First-principles data

Compound	Symmetry	System	Theory	Remark	Result
amorphous In-Ga-Zn oxide (In:Ga:Zn = 5:1:6)	-	Zn atom (bonded to 4 O; 2.37 Å from the defect) at an O vacancy (charge 0; the missing O was bonded to 1 In and 3 Zn; nearest metals In at 1.5 Å, Zn at 1.5 Å, Zn at 2.4 Å, Zn at 2.9 Å and In at 3.5 Å)	r²SCAN	not checked against measurements; a learned potential made the glass; it may ionize in a larger cell; with the core hole its sign may differ	initial-state Zn 1s binding-energy shift (relative to its element's mean in the defect-free film) 0.56 eV; initial-state Zn 1s binding-energy shift (relative to the same atom without the defect) 0.57 eV
wurtzite-type AlN with yttrium substituted on 33.3% of the cation sites	-	(0001) thin film under -1% biaxial strain, one quasirandom Al$_{32}$Y$_{16}$N$_{48}$ supercell	r²SCAN+rVV10	-	mean Born effective charge of Al (perpendicular to c) 2.61 e; mean Born effective charge of Al (along c) 2.71 e; mean Born effective charge of Y (perpendicular to c) 3.21 e; mean Born effective charge of Y (along c) 3.33 e; mean Born effective charge of N (perpendicular to c) -2.81 e; mean Born effective charge of N (along c) -2.92 e
amorphous mixed oxide of indium, gallium and zinc in the atomic proportions 1:3:6	-	Zn atom (neighbours O at 1.95, 1.96 and 2.20 Å; nearest metal Zn at 2.72 Å; 1.81 Å from the defect) with the most spin in its sphere at an O vacancy (charge +1; the missing O was bonded to 1 Ga and 3 Zn; nearest metals Zn at 1.8 Å, Zn at 2.1 Å, Zn at 2.3 Å, Ga at 2.7 Å and Zn at 2.9 Å)	LAK on r²SCAN geometries	a learned potential made the glass; this form is never the stable one in HSE06	net s spin on the atom (in its PAW sphere) 0.081 electrons; net p spin on the atom (in its PAW sphere) 0.067 electrons; net d spin on the atom (in its PAW sphere) 0.002 electrons
gas-phase reaction Mo(OH)4 → Mo(OH)3 + OH	-	-	a collision-limit estimate on r²SCAN-D4//PBE0-D3(BJ)	not checked against measurements	log10 of an upper bound on the high-pressure rate constant in s⁻¹ (200 °C) -22.0; log10 of an upper bound on the high-pressure rate constant in s⁻¹ (300 °C) -15.1; log10 of an upper bound on the high-pressure rate constant in s⁻¹ (400 °C) -10.2
2×1-reconstructed Si(100) with each dimer atom terminated by one H	-	reaction Si-H* + HfCp(NMe2)3 → Si-Hf(C5H5)(NMe2)2* + HNMe2 (ligand exchange on a hydrogen-ended surface), in-plane supercell area 1.18 nm²	HSE06-D3(BJ)//r²SCAN+rVV10	not checked against measurements	activation barrier (from the adsorbed state) 0.53 eV; transition-state energy (relative to the separated reactants) -0.27 eV; reverse barrier (from the adsorbed products) 0.55 eV; overall barrier (largest rise from any state to a later one, desorption included) 0.53 eV
Cu$_{2}$O	Pn$\bar{3}$m	H-for-O substitution (H$_\text{O}$)	r²SCAN with HSE06 band edges	such peaks were too low in GaN; this method missed its lab check on levels	emission peak if radiative (hole capture at charge 0) 0.97 eV
beta-Ga$_{2}$O$_{3}$	C2/m	S–Be defect pair (S$_\text{O}$–Be$_\text{Ga}$), charge +3, at a 6-fold site of Ga and a 4-fold site of O, C1 but nearly Cs symmetry, local vibrational mode: the 2nd highest of 3, an asymmetric O-S-O stretch	RPBE at r²SCAN's lattice	its lab check passed, but had no case like this; the structure may be metastable in r2SCAN	harmonic wavenumber 865 cm-1
dissociative electron capture by gaseous BH$_{2}$(NH$_{3}$) to form the BH$_{2}$⁻ anion and neutral NH$_{3}$	-	-	B2GP-PLYP-D3(BJ)//ωB97X-D3(BJ)	not checked against measurements; a ground state's spin is unsure	thermochemical threshold energy at 0 K 1.09 eV